Simulation summary

## anatase TiO2 co-doped with 1 Y substituting for Ti and 1 interstitial Li per 16 formula units, lowest-energy configuration found, zero stress, space group P1
r2SCAN+rVV10 results
remark: not checked against measurements
effective co-ordination number of titanium: 5.8
max. Ti displacement from ideal site: 0.16 Å
max. O displacement from ideal site: 0.33 Å
average distance from Li to its bonded neighbors: 1.943 Å
shortest Li bond length: 1.906 Å
effective co-ordination number of lithium: 4.6

## perovskite BaTiO3 with 1 Y for Ti and 1 interstitial H in 8 formula units, lowest arrangement found, stress-free, space group P1
r2SCAN+rVV10 results
remark: not checked against measurements
effective co-ordination number of titanium: 4.6
max. Ti displacement from ideal site: 0.33 Å
average distance from Y to its bonded neighbors: 2.217 Å
shortest Y bond length: 2.207 Å
effective co-ordination number of yttrium: 6
max. Y displacement from ideal site: 0.06 Å